1. As2 Ba1 Mg2 [Fddd, #70]: WC (remark: doubtful: it includes the strain energy of another functional's geometry) ΔE (vs. I4/mmm phase) 35.44 meV/atom
2. hcp In [P63/mmc, #194]: RPA@r²SCAN (remark: doubtful: it includes the strain energy of another functional's geometry) ΔE (vs. I4/mmm phase) 12.83 meV/atom
3. Cu1 In1 Pt2 [Pmmm, #47]: WC (remark: doubtful: it includes the strain energy of another functional's geometry) ΔE (vs. I4/mmm phase) 40.61 meV/atom
4. Ba1 O2 [I41/amd, #141]: HISS+SOC (remark: doubtful: it includes the strain energy of another functional's geometry) ΔE (vs. I4/mmm phase) 1563 meV/atom
5. Ba1 Mg2 P2 [P-3m1, #164]: PET-OMat-S (machine-learned potential) ΔE (vs. I4/mmm phase) -26.88 meV/atom
6. Pt1 Rh3 [Cmmm, #65]: HSE06 (remark: doubtful: it includes the strain energy of another functional's geometry) ΔE (vs. I4/mmm phase) 17.17 meV/atom
7. Mo1 Ni3 [P63/mmc, #194]: EAM (force field) ΔE (vs. I4/mmm phase) 7.70 meV/atom
8. L12 PdCu3: PET-MAD-S 1.6 (machine-learned potential) ΔE (vs. I4/mmm phase) -7.36 meV/atom
9. Al2 Pt1 Rh1 [Fm-3m, #225]: HSE06 (remark: doubtful: it includes the strain energy of another functional's geometry) ΔE (vs. I4/mmm phase) 51.66 meV/atom